Computed values

rev-vdW-DF2 gives the reaction Si2H6* → SiH3SiH2* + H* on Si-terminated C54-TiSi2(111) precovered with 3.9 (Cp) per nm² (1.82 nm² cell) (remark: the layer has a lower arrangement that the search missed; the saddle has no imaginary mode on a rigid slab; getting through the layer probably has a higher barrier) a transition-state Si–H bond length for the bond being broken of 2.52 Å, a net QTAIM charge on the adsorbate in the transition state of -0.96 e and a zero-point energy contribution to the forward activation barrier of -0.09 eV.

rev-vdW-DF2 predicts that the dissociation of adsorbed SiH₃CH₃ into adsorbed SiH₂CH₃ and H on the Cl-covered, Si-terminated NiSi₂(111) surface (9.5 Cl nm⁻²) (A = 1.15 nm²) (remark: the surface itself rearranges; the layer rearranges into a higher form than its reference, and a lower one may exist) has a transition-state Si–H bond length for the bond being broken of 2.04 Å, a magnitude of the TS imaginary frequency with the slab atoms held fixed of 985 cm⁻¹, a net QTAIM charge on the adsorbate in the transition state of -0.10 e and a zero-point energy contribution to the forward activation barrier of -0.06 eV.

rev-vdW-DF2 gives dissociation of adsorbed Si₃H₈ into SiH₃SiH₂SiH₂* and H* on Si-terminated NbSi₂(101̄2) bearing 3.9 N(CH₃)₂ per nm² (A = 1.53 nm²) (remark: the surface itself rearranges; the layer rearranges into a higher form than its reference, and a lower one may exist) a transition-state Si–H bond length for the bond being broken of 2.04 Å, a magnitude of the TS imaginary frequency with the slab atoms held fixed of 267 cm⁻¹, a net QTAIM charge on the adsorbate in the transition state of -1.07 e and a zero-point energy contribution to the forward activation barrier of -0.11 eV.

rev-vdW-DF2 gives the decomposition of surface-bound SiH(CH₃)₃ to surface-bound Si(CH₃)₃ and H on Mo(110) with 4.5 coadsorbed N(CH₃)₂ per nm² (A = 1.12 nm²) (remark: the layer rearranges into a higher form than its reference, and a lower one may exist) a transition-state Si–H bond length for the bond being broken of 1.87 Å, a magnitude of the TS imaginary frequency with the slab atoms held fixed of 439 cm⁻¹, a net QTAIM charge on the adsorbate in the transition state of -0.34 e and a zero-point energy contribution to the forward activation barrier of -0.03 eV.